{"compound": "intermetallic BaCuAg", "space_group": "P-6m2", "system": "wavelength: 633, thickness: 10", "method": "r²SCAN", "minimum plasma energy over polarizations [eV]": 3.37, "spectral reflectance at 633 nm [%]": 57, "negative of the ratio of the real to the imaginary part of the permittivity at 633 nm": 0.54, "lightness in CIE L*a*b* colour space": 78, "CIE a*": 2, "CIE b*": 8}
{"compound": "SrPt2Ge2", "space_group": "I4/mmm", "system": "wavelength: 633, thickness: 10", "method": "GGA-PBE", "minimum plasma energy over polarizations [eV]": 4.88, "spectral reflectance at 633 nm [%]": 52, "negative of the ratio of the real to the imaginary part of the permittivity at 633 nm": 0.18, "lightness in CIE L*a*b* colour space": 70, "CIE a*": 10, "CIE b*": 6}
{"compound": "intermetallic Pd2HgTl", "space_group": "Fm-3m", "system": "wavelength: 633, thickness: 10", "method": "GGA-PBEsol", "minimum plasma energy over polarizations [eV]": 7.17, "spectral reflectance at 633 nm [%]": 48, "negative of the ratio of the real to the imaginary part of the permittivity at 633 nm": 0.20, "lightness in CIE L*a*b* colour space": 74, "CIE a*": 1, "CIE b*": 2}
{"compound": "intermetallic CaMgTl2", "space_group": "Fm-3m", "system": "wavelength: 555, thickness: 10", "method": "GGA-PBEsol", "minimum plasma energy over polarizations [eV]": 5.14, "ratio of the two largest principal plasma energies (smaller/larger)": 1, "spectral reflectance at 555 nm [%]": 76, "negative of the ratio of the real to the imaginary part of the permittivity at 555 nm": 1.89, "lightness in CIE L*a*b* colour space": 88, "CIE a*": 4}
{"compound": "intermetallic Li2NiGa", "space_group": "F-43m", "method": "r²SCAN", "minimum plasma energy over polarizations [eV]": 6.93, "solar absorption efficiency of a flat surface [%]": 26, "negative of the ratio of the real to the imaginary part of the permittivity at 633 nm": 1.10, "spectral reflectance at 633 nm [%]": 70, "daylight transmittance at a film thickness of 10 nm [%]": 41, "reflectance difference between polarizations at 633 nm [points]": 0}
{"compound": "C2N2TaTi3", "space_group": "R-3m", "method": "r2SCAN+rVV10", "minimum plasma energy over polarizations [eV]": 6.57}
{"compound": "InNb2NCl2", "space_group": "P-3m1", "system": "wavelength: 633, thickness: 10", "method": "GGA-PBEsol", "minimum plasma energy over polarizations [eV]": 0.52, "spectral reflectance at 633 nm [%]": 52, "negative of the ratio of the real to the imaginary part of the permittivity at 633 nm": 0.09, "lightness in CIE L*a*b* colour space": 75, "CIE a*": 3, "CIE b*": 2}
{"compound": "InZrS2", "space_group": "R-3m", "method": "r²SCAN", "minimum plasma energy over polarizations [eV]": 1.32, "solar absorption efficiency of a flat surface [%]": 54, "negative of the ratio of the real to the imaginary part of the permittivity at 633 nm": 0.00, "spectral reflectance at 633 nm [%]": 16, "daylight transmittance at a film thickness of 10 nm [%]": 63, "reflectance difference between polarizations at 633 nm [points]": 21}